Calculated properties

| formula | system | method | remark | result |
|---|---|---|---|---|
| InP(001)-(2×2), H-covered | reaction Ga(CH3)3(g) + H* → Ga(CH3)2* + CH4(g) (exchange with a surface group; the molecule's C atom bonds to the surface group's H atom, and the rest of the molecule stays on the surface) at a surface P atom, one H on each dimer, 1.39 nm² cell | RPBE//r2SCAN+rVV10 | not checked against measurements | activation energy from the adsorbed state 0.77 eV; saddle-point energy relative to the separated reactants 0.78 eV; reverse activation energy from the adsorbed products 1.28 eV |
| clean (0001) facet of Ru | reaction C2H5O* → C2H4O + H* at a full inhibitor layer of ethanol (bound by EtOH → C2H5O* + ½ H2; 5.7 per nm²), 1.57 nm² cell | optB88-vdW//r2SCAN+rVV10 | r2SCAN+rVV10 missed its lab check on layers' densities and losses | activation barrier 0.67 eV; energy of reaction to the adsorbed products 0.07 eV; overall reaction energy to the desorbed, non-interacting products 1.29 eV; energy cost of desorbing the volatile by-product 1.22 eV |
| otherwise clean (10-10)-oriented AlN surface | reaction NH3(g) + H* → NH2* + H2(g) (exchange with a surface group; the molecule's H atom bonds to the surface group's H atom, and the rest of the molecule stays on the surface) at a surface Al atom, 1.23 nm² cell | HSE06-D3(BJ)//r2SCAN+rVV10 | not checked against measurements; a higher saddle may lie on the way; the barrier may be largely the molecule's release from another site; the saddle covers only a later part of the step; the saddle may be that of another motion | activation energy from the adsorbed state 1.13 eV; saddle-point energy relative to the separated reactants -0.99 eV; reverse activation energy from the adsorbed products 0.05 eV; effective energy barrier including the desorption step (largest climb from any state to any later state) 1.41 eV |
| amorphous HfO2 with 6.7 F per nm² | etch step *HfF4 + HF(g) → *HfF4-F + H (on 1 O) (HF splitting its H-F bond), at a site where one Hf atom starts bonded to O at 1.96, O at 2.03, O at 2.03, F at 2.16, F at 2.18, F at 2.25, F at 2.43 Å, 1.19 nm² cell | HSE06-D3(BJ)//r2SCAN+rVV10 | not checked against measurements; a barrierless path may exist; a higher saddle may lie on the way; one patch of a glass that a learned potential made; one site of one small amorphous model; the saddle covers only a later part of the step; the surface is metastable, as it has a lower form | activation energy from the adsorbed state 0.38 eV; transition-state energy vs. reactants at infinite separation -0.69 eV |
| chlorine-covered germanium (001) 2×1 surface | reaction SiH4(g) + Cl* → SiH3* + HCl(g) (exchange with a surface group; the two bonds swap partners) at a surface Ge atom, 2.56 nm² cell | HSE06-D3(BJ)//r2SCAN+rVV10 | not checked against measurements | activation energy from the adsorbed state 1.48 eV; saddle-point energy relative to the separated reactants 1.31 eV; reverse activation energy from the adsorbed products 1.40 eV; effective energy barrier including the desorption step (largest climb from any state to any later state) 1.48 eV |
| OH-terminated amorphous Ta2O5 (4.7 OH/nm²) | reaction O-H* + AlMe3 → O-AlMe2* + CH4 (first ligand exchange), 1.27 nm² cell | RPBE//r2SCAN+rVV10 | r2SCAN+rVV10 missed its lab check on barriers; one patch of a glass that a learned potential made | activation energy from the adsorbed state 0.09 eV; saddle-point energy relative to the separated reactants -0.40 eV; reverse activation energy from the adsorbed products 1.53 eV |
| NH2/NH-terminated β-Si3N4(0001) (6.0 NH2/nm², 6.0 NH/nm²) | etch step (*N)2(*NH)SiF + HF(g) → (*N)2SiF2···*NH2 (HF adding across the Si-N back bond (to *NH); biaxially strained by -2%), 1.44 nm² cell | rev-vdW-DF2//r2SCAN+rVV10 | r2SCAN+rVV10 missed its lab check on barriers; a lower path may exist | activation energy from the adsorbed state 1.18 eV; relative TS energy (separated reactants = 0) 0.72 eV; Ea,rev 0.49 eV |
| otherwise H-covered 4H-SiC(11-20) | reaction SiCl4(g) → SiCl3* + Cl* (dissociative adsorption; SiCl3 goes to the C atom and Cl to the Si atom) at two bonded surface atoms (bare Si and bare C), 1.07 nm² cell | r2SCAN+rVV10 | this method missed its lab check on barriers | activation energy from the adsorbed state 0.47 eV; saddle-point energy relative to the separated reactants 0.00 eV; Ea,rev 1.53 eV; Ea,overall (largest energy increase from any state to a later one) 0.47 eV |